compound	case	method	remark	thermodynamic energy threshold E<sub>thr</sub> at 0 K [eV]
gas-phase dissociative ionization e⁻ + Y(NMe2)2(OH) → Y(NMe2)(OH)⁺ + NMe2 + 2 e⁻	-	PBE0-D3(BJ)//ωB97X-D3(BJ)	not checked against measurements	8.69
gas-phase dissociative electron attachment e⁻ + MnCp(C2H4)(CO)2 → MnCp(CO)2⁻ + C2H4	-	r2SCAN-D4//ωB97X-D3(BJ)	not checked against measurements; the double hybrid and the other functionals disagree	-0.14
gas-phase dissociative ionization e⁻ + CoCp(CO)(CNMe) → CoCp(CO) + CNMe⁺ + 2 e⁻	CNMe: methyl isocyanide	B2GP-PLYP-D3(BJ)//ωB97X-D3(BJ)	not checked against measurements; the double hybrid and the other functionals disagree	13.76
NCO⁻ formation from gaseous La(NCO)<sub>3</sub> by electron-induced ion-pair dissociation, leaving La(NCO)<sub>2</sub>⁺	-	B2GP-PLYP-D3(BJ)//ωB97X-D3(BJ)	not checked against measurements	7.49
gas-phase dissociative electron attachment e⁻ + Ti(C5Me5)H3 → TiH3⁻ + C5Me5	-	r2SCAN-D4//ωB97X-D3(BJ)	not checked against measurements	2.78
gas-phase dissociative ionization e⁻ + BCl2(hfac) → BCl(hfac)⁺ + Cl + 2 e⁻	hfac: hexafluoroacetylacetonato	r2SCAN-D4//ωB97X-D3(BJ)	not checked against measurements	10.55
gas-phase dissociative ionization e⁻ + CrO2H(NMe2) → Cr(O)H(NMe2)⁺ + O + 2 e⁻	-	CCSD(T)//ωB97X-D3(BJ)	not checked against measurements; some of this molecule's thresholds have a large triples correction	14.05
gas-phase dissociative electron attachment e⁻ + La(allyl)3 → La(allyl)2 + allyl⁻	-	ωB97M-V//ωB97X-D3(BJ)	not checked against measurements	2.62
the gas-phase dissociative electron attachment e⁻ + Fe(CO)4(NCMe) → Fe(CO)3(NCMe)⁻ (rearranged) + CO	NCMe: acetonitrile	r2SCAN-D4//ωB97X-D3(BJ)	not checked against measurements; the double hybrid and the other functionals disagree	-0.60
gas-phase dissociative electron attachment e⁻ + La(OH)(OEt)2 → La(OEt)2⁻ + OH	-	B2GP-PLYP-D3(BJ)//ωB97X-D3(BJ)	not checked against measurements	4.48
gas-phase dissociative ionization e⁻ + Zr(OMe)4(OMe2) → Zr(OMe)3(OMe2) + OCH3⁺ (rearranged) + 2 e⁻	-	ωB97M-V//ωB97X-D3(BJ)	not checked against measurements	12.00
gas-phase dissociative ionization e⁻ + MgCp(vinyl) → MgCp⁺ + C2H3 + 2 e⁻	-	ωB97M-V//ωB97X-D3(BJ)	not checked against measurements	9.63